Computed values

Task: estimate the SevenNet-0 (machine-learned potential) result for InTlBr6 (R-3).
Answer: formation energy -0.72 eV/atom

Q: What does DFT (r2SCAN) give for NaHgTe (C2/m, #12)?
A: The hole mass (harmonic mean over directions) is 0.481 m_e, the shear modulus (Hill average) is 4.85 GPa, the Young's modulus (Hill average) is 12.76 GPa, the Poisson's ratio (Hill average) is 0.317 and the longitudinal speed of sound in a polycrystal is 1.764 km/s.

Q: What does AM05 give for AgTi7 (Fm-3m) (remark: doubtful: the average over energy may be far from the value at the Fermi level itself, and can even change the other way)?
A: The density of states within about 0.2 eV of the Fermi level is 1.907 states/eV per atom.

Task: estimate the DFT (PBEsol) result for Zr2Pd2InBi (I-42d).
Answer: bulk modulus 122 GPa

Q: What does DFT (r2SCAN) give for MgBe<sub>4</sub>SSe<sub>4</sub> (R3m, #160)?
A: The electron effective mass is 0.38 m_e.

Task: estimate the hybrid DFT (HSE06) result for MgCdSe<sub>2</sub> (Amm2, #38).
Answer: calculated band gap 2.35 eV

Q: What does PET-OMAD-S (machine-learned potential) give for BaRh<sub>3</sub>Sn<sub>2</sub> (P6/mmm, #191)?
A: The formation energy is -0.54 eV/atom.

Q: What does B3LYP give for Pb2SnO4 (I4/mmm) (at 3 GPa)?
A: The calculated smallest direct gap is 3.607 eV and the median energy of the optical transitions is 7.317 eV.

Task: estimate the PBEsol+DMFT result for InVO4 (Cmcm).
Answer: largest lasting moment of a d shell in the paramagnet 0.047 μB and largest instantaneous moment of a d shell 1.476 μB

Task: estimate the hybrid DFT (HSE06) result for MoReTe<sub>4</sub> (P-6m2, #187) (remark: doubtful: the run may have ended in a false, metastable or unconverged electronic or spin state).
Answer: largest spin moment on one atom 0.995 μB

Q: What does MACE-MPA-0 (machine-learned potential) give for In4Ga2AlAs7 (C2) (-0.8% biaxial strain in the (001) plane)?
A: The volume is 26.8 Å³/atom.

Task: estimate the hybrid DFT (HSE06) result for La<sub>4</sub>PdO<sub>7</sub> (C2/m, #12).
Answer: calculated smallest direct gap 2.588 eV